Crystal	Space group	Theory	Result	measured
CuCo₄Ti₃	No. 166	revTPSS	D_calc 7.57 g/cm3; DOS at the Fermi level 0.45 per eV per atom	-
AlSr₂O₃F	No. 129	r2SCAN	D_calc 4.88 g/cm3; formation energy with respect to competing phases 17 meV per atom; crystal binding energy relative to isolated atoms 5.80 eV/atom	-
CrMn₂SbO₆	No. 14	r2SCAN	D_calc 5.97 g/cm3; formation energy with respect to competing phases 82 meV per atom; crystal binding energy relative to isolated atoms 4.88 eV/atom	-
dihafnium sulfide	No. 194	optB86b-vdW	D_calc 11.24 g/cm3; formation energy with respect to competing phases -16 meV per atom; DOS at the Fermi level 0.43 per eV per atom	density = 11 g/cm³ (x-ray)
La2GaGe2	C2/m	r2SCAN+rVV10	D_calc 6.56 g/cm3; formation energy with respect to competing phases 19 meV per atom; crystal binding energy relative to isolated atoms 4.81 eV/atom; DOS at the Fermi level 0.26 per eV per atom	-
Sc2GeO5	P21/c	r2SCAN	D_calc 4.39 g/cm3; formation energy with respect to competing phases 44 meV per atom; crystal binding energy relative to isolated atoms 6.34 eV/atom	-
bismuth disulfide	No. 12	rev-vdW-DF2	D_calc 6.30 g/cm3; formation energy with respect to competing phases 5 meV per atom	-
MoFe2 Laves phase	P63/mmc	r2SCAN	D_calc 8.81 g/cm3; formation energy with respect to competing phases 141 meV per atom; crystal binding energy relative to isolated atoms 4.85 eV/atom; DOS at the Fermi level 0.70 per eV per atom	-
MnMg₂F₆	No. 136	r2SCAN+U	D_calc 3.46 g/cm3; formation energy with respect to competing phases 7 meV per atom	-
Sc₂MgS₃	No. 71	r2SCAN	D_calc 3.29 g/cm3; formation energy with respect to competing phases 72 meV per atom; crystal binding energy relative to isolated atoms 5.01 eV/atom; DOS at the Fermi level 0.42 per eV per atom	-
CdBeGe₂P₄	No. 82	r2SCAN	D_calc 4.08 g/cm3; formation energy with respect to competing phases 44 meV per atom; crystal binding energy relative to isolated atoms 3.48 eV/atom	-
scandium zirconate	No. 2	r2SCAN	D_calc 4.81 g/cm3; formation energy with respect to competing phases 21 meV per atom; crystal binding energy relative to isolated atoms 7.32 eV/atom	-